Relaxed structures from a DFT study of these cases:
- the reaction Zr(CH3COO)* + F* + CH3COOH(g) → Zr(CH3COO)2* + HF(g) at a top Zr atom (originally bonded to 6 F; already out on the surface, 6.4 Å from its lattice site) on fluorinated monoclinic ZrO2(-111), with 18.0 F per nm²
- the reaction Zr(CH3COO)2* + 2 F* → Zr vacancy + ZrF2(CH3COO)2(g) at a top Zr atom (originally bonded to 6 F; already out on the surface, 6.4 Å from its lattice site) on fluorinated monoclinic ZrO2(-111), with 18.0 F per nm²
- the reaction Zr* + 4 F* → Zr vacancy + ZrF4(g) at a top Zr atom (originally bonded to 6 F; already out on the surface, 6.4 Å from its lattice site) on fluorinated monoclinic ZrO2(-111), with 18.0 F per nm²
- the reaction Zr* + 4 F* + 2 CH3COOH(g) → Zr vacancy + ZrF2(CH3COO)2(g) + 2 HF(g) at a top Zr atom (originally bonded to 6 F; already out on the surface, 6.4 Å from its lattice site) on fluorinated monoclinic ZrO2(-111), with 18.0 F per nm²
- a top Zr atom (originally bonded to 6 F; already out on the surface, 6.4 Å from its lattice site) carrying 1 CH3COO (the surface has 1 F fewer) on fluorinated monoclinic ZrO2(-111), with 18.0 F per nm²
- a top Zr atom (originally bonded to 6 F; already out on the surface, 6.4 Å from its lattice site) carrying 2 CH3COO (the surface has 2 F fewer) on fluorinated monoclinic ZrO2(-111), with 18.0 F per nm²

They can include metastable forms and reference structures, such as a clean host or a free molecule. Learned potentials proposed many of the starting structures, and made any amorphous part.

A slab (C4F46H6O52Zr36), relaxed in r2SCAN+rVV10 with the first 48 atoms held:
144
Lattice="11.9703 0 0 -4.9808 11.1149 0 0 0 30" pbc="T T F"
F 9.416 1.998 6.005
F 3.769 5.708 6.004
F -1.879 9.416 6
F 6.556 1.361 6.582
F 0.907 5.067 6.582
F 7.224 8.771 6.582
F 2.499 2.951 6.812
F 8.819 6.657 6.812
F 3.168 10.36 6.813
F -0.054 2.424 6.918
F 6.268 6.127 6.92
F 0.618 9.832 6.919
F 1.662 0.015 7.116
F 7.983 3.722 7.116
F 2.332 7.427 7.116
F 10.669 0.321 7.457
F 5.018 4.027 7.457
F -0.633 7.733 7.457
Zr 9.733 2.516 7.792
Zr 4.082 6.221 7.793
Zr -1.568 9.925 7.79
O 4.276 0.652 7.855
O -1.375 4.358 7.854
O 4.945 8.062 7.856
Zr 6.382 0.217 8.083
Zr 0.73 3.923 8.081
Zr 7.05 7.628 8.082
Zr 3.832 2.529 8.253
Zr -1.818 6.235 8.253
Zr 4.502 9.94 8.254
F 8.421 0.907 8.529
F 2.77 4.612 8.528
F -2.88 8.319 8.529
Zr 0.496 0.382 8.725
Zr 6.815 4.087 8.724
Zr 1.165 7.793 8.724
F 1.828 2.098 8.913
F 8.149 5.802 8.914
F 2.499 9.507 8.915
O 5.924 2.207 8.965
O 0.273 5.912 8.964
O 6.593 9.617 8.966
O -0.662 2.122 9.224
O 5.658 5.827 9.225
O 0.008 9.533 9.225
O 8.57 3.279 9.473
O 2.92 6.984 9.473
O -2.73 10.69 9.473
O 3.85 2.972 10.217
O -1.79 6.652 10.193
O 4.51 10.355 10.204
O 6.664 0.227 10.549
O 7.323 7.658 10.501
O 1.01 3.925 10.553
O 0.238 0.293 10.839
O 0.899 7.705 10.827
O 6.549 4.002 10.852
Zr -0.073 5.701 11.138
Zr 6.227 9.435 11.131
Zr 5.532 2.043 11.167
O 4.257 0.461 11.322
Zr 6.037 6.078 11.349
O 4.914 7.877 11.317
Zr -0.276 2.342 11.362
O -1.391 4.153 11.393
Zr 0.402 9.777 11.382
O 9.675 1.738 11.538
O 4.079 5.442 11.535
Zr 2.947 7.219 11.463
Zr -2.68 10.962 11.534
Zr 8.605 3.558 11.553
O -1.556 9.152 11.596
Zr -2.867 7.576 11.715
Zr 8.436 0.157 11.753
Zr 2.8 3.864 11.816
O 1.877 1.893 12.048
O 8.1 5.653 12.027
O 2.457 9.264 12.12
O 1.713 5.671 12.344
O 7.278 1.954 12.401
O -3.989 9.37 12.37
O -1.157 6.634 12.646
O 5.221 10.372 12.687
O 4.523 2.968 12.769
O -0.248 2.285 13.37
O 6.027 6.345 13.428
O 0.483 10.214 13.453
F 3.433 7.46 13.56
O 8.616 3.753 13.657
O -2.408 11.081 13.688
O 8.068 0.032 13.9
O -3.213 7.385 13.852
O 2.32 3.657 14.019
F 0.895 7.521 13.963
Zr 1.398 1.76 14.164
Zr 7.764 5.547 14.158
Zr 2.197 9.221 14.249
F -0.066 5.002 14.286
Zr 7.765 2.07 14.572
F 6.392 3.859 14.581
Zr -1.173 6.894 14.61
F 6.332 8.77 14.623
Zr -3.486 9.316 14.649
F -4.783 11.061 14.555
F 5.662 1.464 14.722
Zr 5.073 10.728 14.674
Zr 4.358 3.422 14.813
O 9.736 1.636 14.931
Zr 1.801 5.572 14.946
O -1.429 8.857 14.916
O 3.938 5.379 14.956
Zr -0.706 10.791 15.125
F 3.283 1.719 15.345
Zr 4.894 7.186 15.256
O 3.998 9.178 15.261
F -2.54 5.67 15.496
F 6.692 6.171 15.817
F 2.588 7.3 15.785
F 1.006 9.595 15.827
F 0.19 6.562 16.106
F -2.699 10.67 16.064
O 0.585 2.043 16.217
F 8.326 3.244 16.235
F 8.15 8.412 16.308
O 7.575 0.75 16.42
F 1.866 4.521 16.527
F 10.615 0.062 16.64
F 4.915 3.292 16.651
Zr 10.206 2.269 16.813
F 4.611 0.192 16.946
F -1.196 4.068 17.013
F 4.896 7.326 17.137
C 0.827 1.948 17.504
C 7.878 0.727 17.649
H 2.802 2.703 17.695
H 2.669 0.96 17.792
O 8.814 1.457 18.133
C 2.184 1.893 18.077
O -0.179 1.908 18.251
H 2.544 9.886 18.289
H 1.137 10.931 18.392
C 2.21 10.894 18.56
H 2.106 1.955 19.159
H 2.475 11.093 19.594

A slab (C4F46H6O52Zr36), relaxed in r2SCAN+rVV10 with the first 48 atoms held:
144
Lattice="11.9703 0 0 -4.9808 11.1149 0 0 0 30" pbc="T T F"
F 9.416 1.998 6.005
F 3.769 5.708 6.004
F -1.879 9.416 6
F 6.556 1.361 6.582
F 0.907 5.067 6.582
F 7.224 8.771 6.582
F 2.499 2.951 6.812
F 8.819 6.657 6.812
F 3.168 10.36 6.813
F -0.054 2.424 6.918
F 6.268 6.127 6.92
F 0.618 9.832 6.919
F 1.662 0.015 7.116
F 7.983 3.722 7.116
F 2.332 7.427 7.116
F 10.669 0.321 7.457
F 5.018 4.027 7.457
F -0.633 7.733 7.457
Zr 9.733 2.516 7.792
Zr 4.082 6.221 7.793
Zr -1.568 9.925 7.79
O 4.276 0.652 7.855
O -1.375 4.358 7.854
O 4.945 8.062 7.856
Zr 6.382 0.217 8.083
Zr 0.73 3.923 8.081
Zr 7.05 7.628 8.082
Zr 3.832 2.529 8.253
Zr -1.818 6.235 8.253
Zr 4.502 9.94 8.254
F 8.421 0.907 8.529
F 2.77 4.612 8.528
F -2.88 8.319 8.529
Zr 0.496 0.382 8.725
Zr 6.815 4.087 8.724
Zr 1.165 7.793 8.724
F 1.828 2.098 8.913
F 8.149 5.802 8.914
F 2.499 9.507 8.915
O 5.924 2.207 8.965
O 0.273 5.912 8.964
O 6.593 9.617 8.966
O -0.662 2.122 9.224
O 5.658 5.827 9.225
O 0.008 9.533 9.225
O 8.57 3.279 9.473
O 2.92 6.984 9.473
O -2.73 10.69 9.473
O 3.852 2.97 10.219
O -1.791 6.653 10.195
O 4.507 10.347 10.209
O 1.011 3.934 10.545
O 7.324 7.657 10.503
O 6.664 0.228 10.558
O 0.238 0.286 10.836
O 0.9 7.706 10.828
O 6.552 3.999 10.853
Zr -0.073 5.703 11.136
Zr 6.23 9.434 11.131
Zr 5.529 2.044 11.176
O 4.256 0.462 11.334
Zr -0.278 2.345 11.334
O 4.92 7.874 11.333
O -1.394 4.157 11.392
Zr 6.039 6.075 11.353
Zr 0.402 9.775 11.392
O 9.659 1.732 11.509
O 4.08 5.445 11.529
Zr 2.949 7.219 11.465
Zr -2.68 10.957 11.537
Zr 8.605 3.552 11.552
O -1.56 9.151 11.592
Zr -2.866 7.574 11.722
Zr 8.432 0.154 11.763
Zr 2.805 3.871 11.817
O 1.872 1.9 12.035
O 8.101 5.653 12.035
O 2.461 9.259 12.125
O 1.713 5.675 12.344
O 7.275 1.948 12.418
O -3.99 9.364 12.376
O -1.149 6.638 12.65
O 5.214 10.365 12.698
O 4.529 2.991 12.775
O -0.297 2.221 13.309
O 6.024 6.315 13.44
O 0.473 10.177 13.456
F 3.433 7.45 13.572
O 8.611 3.748 13.66
O -2.411 11.092 13.687
O 8.053 0.019 13.928
O -3.204 7.377 13.867
O 2.31 3.655 14.001
F 0.9 7.502 13.99
Zr 1.368 1.768 14.125
Zr 7.769 5.544 14.166
F -0.069 4.989 14.299
Zr 2.192 9.217 14.252
Zr 7.769 2.072 14.583
Zr -1.163 6.9 14.613
F 6.337 8.752 14.635
F -4.776 11.048 14.557
F 5.597 1.452 14.663
F 6.414 3.837 14.673
Zr -3.48 9.314 14.67
Zr 5.087 10.701 14.677
Zr 4.345 3.391 14.838
O 9.713 1.583 14.933
O -1.422 8.859 14.933
O 3.939 5.355 14.977
Zr 1.804 5.549 14.959
Zr -0.727 10.812 15.148
Zr 4.89 7.167 15.27
O 4.003 9.168 15.283
F 3.205 1.74 15.395
F -2.499 5.646 15.501
F 6.708 6.177 15.827
F 2.593 7.273 15.804
F 1.041 9.654 15.842
F 0.312 2.236 15.893
F 0.192 6.542 16.126
F -2.712 10.669 16.068
F 8.569 3.302 16.236
F 8.161 8.394 16.32
O 7.399 0.995 16.463
F 1.853 4.465 16.524
F 10.718 0.119 16.658
F 4.931 3.249 16.664
Zr 10.326 2.246 16.78
F 4.577 0.191 16.958
F 4.892 7.284 17.152
O -1.051 4.147 17.495
C 7.733 1.032 17.684
O 8.877 1.458 18.059
C -0.322 3.637 18.432
H 1.446 10.681 18.456
O -0.335 2.374 18.553
C 6.79 0.558 18.725
H 5.913 1.207 18.712
H 0.67 5.46 18.837
C 0.462 4.515 19.33
H 1.377 4.012 19.634
H 7.266 0.56 19.7
H -0.138 4.706 20.223

A slab (C4F46H6O52Zr36), relaxed in r2SCAN+rVV10 with the first 48 atoms held:
144
Lattice="11.9703 0 0 -4.9808 11.1149 0 0 0 30" pbc="T T F"
F 9.416 1.998 6.005
F 3.769 5.708 6.004
F -1.879 9.416 6
F 6.556 1.361 6.582
F 0.907 5.067 6.582
F 7.224 8.771 6.582
F 2.499 2.951 6.812
F 8.819 6.657 6.812
F 3.168 10.36 6.813
F -0.054 2.424 6.918
F 6.268 6.127 6.92
F 0.618 9.832 6.919
F 1.662 0.015 7.116
F 7.983 3.722 7.116
F 2.332 7.427 7.116
F 10.669 0.321 7.457
F 5.018 4.027 7.457
F -0.633 7.733 7.457
Zr 9.733 2.516 7.792
Zr 4.082 6.221 7.793
Zr -1.568 9.925 7.79
O 4.276 0.652 7.855
O -1.375 4.358 7.854
O 4.945 8.062 7.856
Zr 6.382 0.217 8.083
Zr 0.73 3.923 8.081
Zr 7.05 7.628 8.082
Zr 3.832 2.529 8.253
Zr -1.818 6.235 8.253
Zr 4.502 9.94 8.254
F 8.421 0.907 8.529
F 2.77 4.612 8.528
F -2.88 8.319 8.529
Zr 0.496 0.382 8.725
Zr 6.815 4.087 8.724
Zr 1.165 7.793 8.724
F 1.828 2.098 8.913
F 8.149 5.802 8.914
F 2.499 9.507 8.915
O 5.924 2.207 8.965
O 0.273 5.912 8.964
O 6.593 9.617 8.966
O -0.662 2.122 9.224
O 5.658 5.827 9.225
O 0.008 9.533 9.225
O 8.57 3.279 9.473
O 2.92 6.984 9.473
O -2.73 10.69 9.473
O 3.851 2.977 10.215
O -1.795 6.641 10.197
O 4.51 10.352 10.208
O 7.326 7.657 10.509
O 6.66 0.222 10.551
O 1.008 3.928 10.55
O 0.239 0.285 10.833
O 6.551 4.009 10.845
O 0.9 7.707 10.829
Zr -0.07 5.698 11.137
Zr 5.524 2.04 11.164
Zr 6.226 9.442 11.153
O 4.247 0.46 11.319
Zr 6.038 6.082 11.345
O 4.912 7.88 11.32
Zr -0.277 2.33 11.359
O -1.383 4.145 11.424
Zr 0.401 9.781 11.387
O 9.66 1.74 11.509
Zr 8.607 3.559 11.533
O 4.085 5.442 11.539
Zr 2.948 7.216 11.46
Zr -2.687 10.961 11.541
O -1.558 9.152 11.595
Zr -2.863 7.578 11.721
Zr 8.445 0.152 11.75
Zr 2.804 3.86 11.82
O 1.863 1.912 12.037
O 8.103 5.642 12.037
O 2.465 9.266 12.122
O 1.714 5.669 12.339
O 7.284 1.972 12.366
O -3.99 9.362 12.38
O -1.151 6.633 12.646
O 5.234 10.396 12.713
O 4.53 2.949 12.77
O -0.332 2.064 13.347
O 6.042 6.373 13.422
O 0.5 10.246 13.449
F 3.412 7.433 13.553
O 8.646 3.744 13.688
O -2.446 11.071 13.694
O 8.079 0.071 13.91
O -3.2 7.374 13.867
O 2.323 3.655 14.014
F 0.901 7.524 13.962
Zr 1.38 1.746 14.157
Zr 7.768 5.566 14.154
Zr 2.218 9.23 14.236
F -0.047 4.995 14.283
Zr 7.783 2.103 14.501
F 6.385 3.892 14.543
Zr -1.164 6.887 14.61
F 6.381 8.757 14.654
Zr -3.469 9.313 14.683
Zr 5.093 10.796 14.73
F -4.762 11.042 14.729
F 5.756 1.464 14.816
Zr 4.362 3.427 14.827
O 3.951 5.389 14.934
Zr 1.826 5.588 14.922
O -1.407 8.853 14.89
Zr 4.912 7.204 15.233
O 4.04 9.177 15.177
Zr -0.683 10.789 15.155
O 9.583 1.599 15.279
F 3.347 1.678 15.293
F -2.503 5.6 15.497
F 6.708 6.177 15.814
F 2.6 7.326 15.78
F 1.001 9.558 15.802
O 0.77 2.165 16.082
F 0.19 6.557 16.108
F -2.629 10.643 16.104
F -3.731 8.366 16.332
F 7.776 2.785 16.45
F 1.895 4.592 16.536
F 4.831 3.337 16.677
F 5.56 10.945 16.767
O 7.857 0.161 16.884
F 4.692 0.171 16.963
F 4.903 7.36 17.115
C 0.63 2.072 17.34
Zr 9.428 1.701 17.41
O -0.524 2.093 17.846
H 2.549 8.759 17.941
H 2.337 1.009 17.955
H 2.519 2.749 17.998
C 2.964 10.81 18.072
C 1.822 1.938 18.212
H 1.153 9.769 18.299
C 2.21 9.623 18.52
F 9.139 3.155 18.591
O 8.743 0.309 18.863
H 1.537 1.938 19.259
H 2.375 9.448 19.578

A slab (C4F46H6O52Zr36), relaxed in r2SCAN+rVV10 with the first 48 atoms held:
144
Lattice="11.9703 0 0 -4.9808 11.1149 0 0 0 30" pbc="T T F"
F 9.416 1.998 6.005
F 3.769 5.708 6.004
F -1.879 9.416 6
F 6.556 1.361 6.582
F 0.907 5.067 6.582
F 7.224 8.771 6.582
F 2.499 2.951 6.812
F 8.819 6.657 6.812
F 3.168 10.36 6.813
F -0.054 2.424 6.918
F 6.268 6.127 6.92
F 0.618 9.832 6.919
F 1.662 0.015 7.116
F 7.983 3.722 7.116
F 2.332 7.427 7.116
F 10.669 0.321 7.457
F 5.018 4.027 7.457
F -0.633 7.733 7.457
Zr 9.733 2.516 7.792
Zr 4.082 6.221 7.793
Zr -1.568 9.925 7.79
O 4.276 0.652 7.855
O -1.375 4.358 7.854
O 4.945 8.062 7.856
Zr 6.382 0.217 8.083
Zr 0.73 3.923 8.081
Zr 7.05 7.628 8.082
Zr 3.832 2.529 8.253
Zr -1.818 6.235 8.253
Zr 4.502 9.94 8.254
F 8.421 0.907 8.529
F 2.77 4.612 8.528
F -2.88 8.319 8.529
Zr 0.496 0.382 8.725
Zr 6.815 4.087 8.724
Zr 1.165 7.793 8.724
F 1.828 2.098 8.913
F 8.149 5.802 8.914
F 2.499 9.507 8.915
O 5.924 2.207 8.965
O 0.273 5.912 8.964
O 6.593 9.617 8.966
O -0.662 2.122 9.224
O 5.658 5.827 9.225
O 0.008 9.533 9.225
O 8.57 3.279 9.473
O 2.92 6.984 9.473
O -2.73 10.69 9.473
O 3.837 2.951 10.204
O -1.81 6.639 10.211
O 4.532 10.409 10.196
O 6.668 0.236 10.533
O 1.005 3.94 10.541
O 7.339 7.637 10.557
O 0.228 0.304 10.831
O 6.55 4.008 10.821
O 0.899 7.703 10.847
Zr 5.547 2.022 11.136
Zr -0.106 5.737 11.159
Zr 6.221 9.439 11.161
O 4.25 0.46 11.294
Zr -0.262 2.357 11.295
Zr 6.033 6.077 11.346
O 4.907 7.875 11.251
Zr 0.395 9.783 11.349
O -1.395 4.15 11.364
Zr 8.612 3.541 11.487
Zr 2.968 7.256 11.519
Zr -2.687 10.962 11.548
O 9.758 1.749 11.621
O 4.064 5.443 11.574
O -1.574 9.144 11.564
Zr 8.46 0.154 11.774
Zr 2.804 3.844 11.805
Zr -2.851 7.579 11.788
O 2.478 9.322 12.041
O 1.747 1.899 12.103
O 8.096 5.565 12.094
O 7.345 1.994 12.319
O 1.663 5.672 12.392
O -3.971 9.397 12.37
O 4.527 2.94 12.682
O -1.145 6.619 12.712
O 5.15 10.292 12.692
F -0.202 2.677 13.406
O 6.045 6.475 13.393
O 0.473 10.092 13.399
O 3.239 7.434 13.641
O 2.701 0.047 13.651
F 8.84 3.699 13.681
O 2.44 3.708 13.941
O -3.232 7.433 13.906
O 8.088 0.03 13.966
Zr 2.169 9.238 14.147
Zr 7.669 5.544 14.173
O 0.188 0.144 14.311
Zr 1.477 1.696 14.26
F 0.779 7.568 14.329
O 6.543 3.861 14.516
Zr 7.539 2.022 14.618
Zr 2.093 5.723 14.568
F 6.274 8.836 14.637
O 5.639 1.413 14.711
Zr 4.569 3.347 14.717
F 0.059 5.266 14.671
Zr -1.277 6.995 14.738
Zr -3.544 9.476 14.663
Zr 5.241 10.879 14.729
F 9.725 1.711 14.865
O -1.469 8.975 14.933
O 4.132 5.334 14.954
Zr 4.875 7.196 15.214
Zr -0.647 10.903 15.165
F 3.973 9.238 15.334
F 3.27 1.805 15.371
F 9.361 5.509 15.424
F 6.713 6.271 15.819
F 1.177 9.845 15.808
F 2.67 7.203 15.943
F 0.768 2.469 16.024
F -2.817 10.911 15.993
F -3.789 8.515 16.312
F 1.918 4.795 16.421
F 7.726 2.039 16.518
F 5.68 10.73 16.577
O 4.737 3.319 16.832
O -0.751 6.817 16.769
F 4.511 0.156 17.038
F 4.985 7.504 17.074
C -1.085 5.958 17.649
O -0.6 4.795 17.664
C 4.235 2.815 17.877
Zr 1.072 3.542 17.936
O 2.979 2.71 18.022
H -2.888 6.926 18.204
H 6.11 2.116 18.584
F 0.116 2.119 18.735
C -2.082 6.362 18.676
C 5.132 2.379 18.978
H -2.455 5.5 19.221
F 1.551 4.671 19.389
H -1.583 7.043 19.372
H 4.682 1.55 19.517
H 5.24 3.222 19.667

A slab (C4F46H6O52Zr36), relaxed in r2SCAN+rVV10 with the first 48 atoms held:
144
Lattice="11.9703 0 0 -4.9808 11.1149 0 0 0 30" pbc="T T F"
F 9.416 1.998 6.005
F 3.769 5.708 6.004
F -1.879 9.416 6
F 6.556 1.361 6.582
F 0.907 5.067 6.582
F 7.224 8.771 6.582
F 2.499 2.951 6.812
F 8.819 6.657 6.812
F 3.168 10.36 6.813
F -0.054 2.424 6.918
F 6.268 6.127 6.92
F 0.618 9.832 6.919
F 1.662 0.015 7.116
F 7.983 3.722 7.116
F 2.332 7.427 7.116
F 10.669 0.321 7.457
F 5.018 4.027 7.457
F -0.633 7.733 7.457
Zr 9.733 2.516 7.792
Zr 4.082 6.221 7.793
Zr -1.568 9.925 7.79
O 4.276 0.652 7.855
O -1.375 4.358 7.854
O 4.945 8.062 7.856
Zr 6.382 0.217 8.083
Zr 0.73 3.923 8.081
Zr 7.05 7.628 8.082
Zr 3.832 2.529 8.253
Zr -1.818 6.235 8.253
Zr 4.502 9.94 8.254
F 8.421 0.907 8.529
F 2.77 4.612 8.528
F -2.88 8.319 8.529
Zr 0.496 0.382 8.725
Zr 6.815 4.087 8.724
Zr 1.165 7.793 8.724
F 1.828 2.098 8.913
F 8.149 5.802 8.914
F 2.499 9.507 8.915
O 5.924 2.207 8.965
O 0.273 5.912 8.964
O 6.593 9.617 8.966
O -0.662 2.122 9.224
O 5.658 5.827 9.225
O 0.008 9.533 9.225
O 8.57 3.279 9.473
O 2.92 6.984 9.473
O -2.73 10.69 9.473
O 3.833 2.96 10.221
O -1.807 6.631 10.201
O 4.528 10.405 10.187
O 6.655 0.272 10.538
O 7.339 7.627 10.521
O 1.01 3.916 10.552
O 0.228 0.304 10.823
O 6.551 4.002 10.823
O 0.891 7.701 10.841
Zr -0.065 5.726 11.149
Zr 6.217 9.419 11.117
Zr 5.52 2.051 11.163
O 4.923 7.864 11.233
O 4.243 0.461 11.301
Zr -0.267 2.35 11.293
Zr 0.386 9.78 11.349
O -1.385 4.152 11.364
Zr 6.03 6.065 11.35
Zr 8.617 3.557 11.48
Zr -2.69 10.954 11.528
O 9.739 1.754 11.589
O 4.087 5.436 11.596
Zr 2.96 7.248 11.554
O -1.582 9.14 11.571
Zr 8.422 0.172 11.742
Zr -2.871 7.565 11.754
Zr 2.789 3.868 11.863
O 2.436 9.346 12.009
O 1.763 1.87 12.131
O 8.084 5.567 12.106
O -3.994 9.38 12.336
O 7.353 2.02 12.383
O 1.698 5.672 12.35
O 4.5 2.925 12.733
O -1.166 6.637 12.664
O 5.149 10.318 12.655
F -0.226 2.568 13.384
O 6.046 6.433 13.426
O 0.459 10.104 13.415
O 3.455 7.663 13.586
O -2.278 11.084 13.648
F 8.933 3.744 13.661
O 8.089 0.042 13.9
O -3.241 7.436 13.874
O 2.347 3.669 14.003
F 0.862 7.526 14.011
Zr 2.205 9.231 14.147
Zr 7.685 5.529 14.223
O 0.191 0.075 14.265
Zr 1.505 1.654 14.253
F -0.073 5.041 14.333
O 6.556 3.805 14.392
F 5.662 1.353 14.586
Zr 7.73 2.081 14.628
Zr -1.19 6.956 14.636
F 6.225 8.823 14.604
Zr -3.568 9.436 14.596
Zr 5.226 10.832 14.599
Zr 4.546 3.448 14.773
O 9.768 1.65 14.951
O 3.983 5.35 15.003
Zr 1.821 5.574 14.958
O -1.493 8.914 15.024
Zr 4.824 7.186 15.136
Zr -0.685 10.78 15.135
F 3.347 1.773 15.327
F -2.534 5.654 15.463
F 3.954 9.375 15.461
F 6.652 6.191 15.833
F 1.109 9.703 15.797
F 0.361 2.277 15.898
F 2.636 7.289 15.853
F -2.88 10.936 15.958
F 0.152 6.609 16.135
F 8.524 3.359 16.153
F 8.051 8.584 16.289
O 7.378 1.05 16.451
F 1.833 4.53 16.528
F 5.135 3.157 16.592
O 5.825 11.077 16.706
Zr 10.392 2.409 16.78
F 4.479 0.061 16.994
F 4.988 7.63 16.994
F -1.124 4.14 17.372
C 7.696 1.224 17.671
C 11.386 0.105 17.854
O 8.857 1.607 18.01
O -0.503 1.277 18.307
H 6.394 9.15 18.317
H -3.996 9.917 18.275
H 5.849 1.65 18.55
C 6.935 10.055 18.587
H 1.294 11.08 18.587
C 6.684 0.966 18.72
H 7.11 1.1 19.709
H 6.914 10.254 19.655

A slab (C4F46H6O52Zr36), relaxed in r2SCAN+rVV10 with the first 48 atoms held:
144
Lattice="11.9703 0 0 -4.9808 11.1149 0 0 0 30" pbc="T T F"
F 9.416 1.998 6.005
F 3.769 5.708 6.004
F -1.879 9.416 6
F 6.556 1.361 6.582
F 0.907 5.067 6.582
F 7.224 8.771 6.582
F 2.499 2.951 6.812
F 8.819 6.657 6.812
F 3.168 10.36 6.813
F -0.054 2.424 6.918
F 6.268 6.127 6.92
F 0.618 9.832 6.919
F 1.662 0.015 7.116
F 7.983 3.722 7.116
F 2.332 7.427 7.116
F 10.669 0.321 7.457
F 5.018 4.027 7.457
F -0.633 7.733 7.457
Zr 9.733 2.516 7.792
Zr 4.082 6.221 7.793
Zr -1.568 9.925 7.79
O 4.276 0.652 7.855
O -1.375 4.358 7.854
O 4.945 8.062 7.856
Zr 6.382 0.217 8.083
Zr 0.73 3.923 8.081
Zr 7.05 7.628 8.082
Zr 3.832 2.529 8.253
Zr -1.818 6.235 8.253
Zr 4.502 9.94 8.254
F 8.421 0.907 8.529
F 2.77 4.612 8.528
F -2.88 8.319 8.529
Zr 0.496 0.382 8.725
Zr 6.815 4.087 8.724
Zr 1.165 7.793 8.724
F 1.828 2.098 8.913
F 8.149 5.802 8.914
F 2.499 9.507 8.915
O 5.924 2.207 8.965
O 0.273 5.912 8.964
O 6.593 9.617 8.966
O -0.662 2.122 9.224
O 5.658 5.827 9.225
O 0.008 9.533 9.225
O 8.57 3.279 9.473
O 2.92 6.984 9.473
O -2.73 10.69 9.473
O 3.848 2.963 10.211
O -1.804 6.649 10.215
O 4.532 10.387 10.192
O 6.676 0.253 10.554
O 1.018 3.95 10.552
O 7.328 7.647 10.558
O 0.224 0.307 10.823
O 6.548 4.005 10.826
O 0.888 7.682 10.842
O 4.25 0.451 11.248
Zr 5.544 2.032 11.163
Zr -0.108 5.731 11.159
Zr 6.205 9.451 11.173
Zr -0.268 2.361 11.295
O -1.402 4.158 11.306
O 4.899 7.863 11.271
Zr 0.391 9.78 11.338
Zr 6.036 6.074 11.358
Zr 8.611 3.565 11.487
Zr 2.965 7.246 11.514
Zr -2.684 10.967 11.527
O 9.755 1.762 11.56
O 4.067 5.433 11.622
O -1.569 9.135 11.579
Zr 8.466 0.167 11.756
Zr 2.815 3.815 11.828
Zr -2.873 7.579 11.778
O 2.455 9.283 12.016
O 1.759 1.89 12.084
O 8.082 5.596 12.078
O 7.373 2.026 12.379
O 1.652 5.663 12.435
O -3.972 9.416 12.355
O 4.498 2.854 12.712
O 5.127 10.286 12.701
O -1.161 6.563 12.756
F -0.075 2.894 13.347
O 6.08 6.5 13.413
O 0.466 10.142 13.383
O 2.723 0.099 13.624
F 8.943 3.849 13.637
O 3.248 7.436 13.68
O 8.036 0 13.828
O -3.256 7.473 13.881
O 2.45 3.714 13.98
O 0.117 0.24 14.142
Zr 2.162 9.26 14.121
Zr 1.499 1.688 14.229
Zr 7.716 5.537 14.204
F 0.744 7.561 14.182
F 9.836 1.782 14.34
O 6.551 3.867 14.305
Zr 2.129 5.732 14.549
Zr 7.624 2.016 14.602
F 6.253 8.889 14.605
Zr -3.623 9.571 14.615
Zr -1.315 7.148 14.708
Zr 4.628 3.39 14.803
O -1.558 9.102 14.829
Zr 5.155 10.955 14.755
O 5.753 1.426 14.863
O 4.11 5.387 14.976
Zr 4.928 7.227 15.139
Zr -0.629 10.962 15.118
F 0.058 5.324 15.176
F 3.948 9.238 15.345
F 3.306 1.833 15.421
F -2.554 5.701 15.511
F 6.714 6.251 15.831
F 1.155 9.831 15.781
F 0.502 2.487 15.916
F -3.062 11.111 15.895
F 2.403 7.16 15.99
F 8.501 0.745 16.065
O 8.25 3.316 16.219
F -3.778 8.576 16.258
F 2.01 4.595 16.479
F 5.964 10.764 16.486
F 5.049 3.408 16.686
O -0.58 7.512 16.7
F 4.894 7.477 17.017
F -0.672 10.968 17.025
Zr 0.189 4.046 17.212
C 8.938 3.255 17.263
O 10.17 3.611 17.266
C -0.007 7.14 17.74
O 0.032 5.89 18.055
H 1.714 8.137 18.323
H 8.443 1.663 18.494
C 8.335 2.753 18.522
H 7.271 2.981 18.538
H 0.244 9.112 18.471
C 0.661 8.12 18.625
F 0.746 3.135 18.751
H 8.853 3.134 19.397
H 0.614 7.801 19.663
